When an interstitial Na atom in a-SiC:H with 42% H (defect charge +1, ensemble average over cells) is calculated with r2SCAN+rVV10 on r2SCAN geometries (remark: not checked against measurements; the glass is a bond-switching model), the overall barrier to travel 10 Å from the most stable position is 0.75 eV.
We ran DD-PBE0 on r2SCAN geometries on an K atom dissolved interstitially in amorphous Al3O3N (defect charge +1, ensemble average over cells) (remark: not checked against measurements; a learned potential made the glass; a lower path may be missing) and found that its overall barrier to travel 10 Å from the most stable position is 3.70 eV.
We ran DD-PBE0 on r2SCAN geometries on a single K impurity atom in fluorosilicate glass (FSG) (SiOF) with 7% F (defect charge +1, ensemble average over cells) (remark: not checked against measurements; the glass is a bond-switching model) and found that its overall barrier to travel 10 Å from the most stable position is 1.00 eV.
When an Mo atom dissolved interstitially in amorphous TiO2 (defect charge +6, ensemble average over cells) is calculated with DD-PBE0 on r2SCAN geometries (remark: not checked against measurements; a learned potential made the glass; a saddle is unconfirmed; a lower path may be missing), the overall barrier to travel 10 Å from the most stable position is 5.91 eV.
When interstitial Cu in a-C:H (36 at.% H) (defect charge +1, ensemble average over cells) is calculated with r2SCAN+rVV10 on r2SCAN geometries (remark: not checked against measurements; the glass is a bond-switching model), the overall barrier to travel 10 Å from the most stable position is 2.17 eV.
We ran DD-PBE0 on r2SCAN geometries on an extra Al atom in amorphous La2O3 (charge +3, mean over cells) (remark: not checked against measurements; a learned potential made the glass; may be too low, as a lower state was found; a lower path may be missing) and found that its overall barrier to travel 10 Å from the most stable position is 5.73 eV.
When an interstitial metal atom, K, in organosilicate low-k dielectric (SiCOH) with [CH3]/[Si] = 2/3 (defect charge +1, ensemble average over cells) is calculated with r2SCAN+rVV10 on r2SCAN geometries (remark: not checked against measurements; the glass is a bond-switching model), the overall barrier to travel 10 Å from the most stable position is 0.87 eV.
We ran PBEsol on r2SCAN geometries on an Zn atom dissolved interstitially in amorphous Si3N4 (defect charge 0, ensemble average over cells) (remark: not checked against measurements; a learned potential made the glass; the guest binds to a flaw of the glass in some cells; a lower path may be missing) and found that its overall barrier to travel 10 Å from the most stable position is 3.41 eV.
We ran PBEsol on r2SCAN geometries on an Zn atom dissolved interstitially in amorphous Al3O3N (defect charge +2, ensemble average over cells) (remark: not checked against measurements; a learned potential made the glass; a lower path may be missing) and found that its overall barrier to travel 10 Å from the most stable position is 2.60 eV.
We ran DD-PBE0 on r2SCAN geometries on an extra Na atom in amorphous Ta2O5 (charge +1, mean over cells) (remark: not checked against measurements; a learned potential made the glass) and found that its overall barrier to travel 10 Å from the most stable position is 1.51 eV.
We ran DD-PBE0 on r2SCAN geometries on an extra Cu atom in amorphous Ge2As3Se5 (charge 0, mean over cells) (remark: not checked against measurements; a learned potential made the glass; charge or spin leaves the guest in some cells; the guest binds to a flaw of the glass in some cells) and found that its overall barrier to travel 10 Å from the most stable position is 0.82 eV.
When an Na atom dissolved interstitially in amorphous Zr2Al2O7 (defect charge +1, ensemble average over cells) is calculated with HSE06 on r2SCAN geometries (remark: not checked against measurements; a learned potential made the glass), the overall barrier to travel 10 Å from the most stable position is 2.30 eV.
We ran DD-PBE0 on r2SCAN geometries on Co interstitial in hydrogenated amorphous silicon nitride (a-SiN:H, 20 at.% H) (defect charge 0, ensemble average over cells) (remark: not checked against measurements; the glass is a bond-switching model) and found that its overall barrier to travel 10 Å from the most stable position is 2.18 eV.
We ran r2SCAN+rVV10 on r2SCAN geometries on an extra Ca atom in amorphous AlN (charge +2, mean over cells) (remark: not checked against measurements; a learned potential made the glass; a lower path may be missing) and found that its overall barrier to travel 10 Å from the most stable position is 3.56 eV.
We ran DD-PBE0 on r2SCAN geometries on an extra Mg atom in amorphous MgAl2O4 (charge +2, mean over cells) (remark: not checked against measurements; a learned potential made the glass) and found that its overall barrier to travel 10 Å from the most stable position is 1.92 eV.
When an extra Ga atom in amorphous sp²-bonded BN (charge +1, mean over cells) is calculated with PBEsol on r2SCAN geometries (remark: not checked against measurements; the glass is a bond-switching model; may be too low, as a lower state was found), the overall barrier to travel 10 Å from the most stable position is 2.56 eV.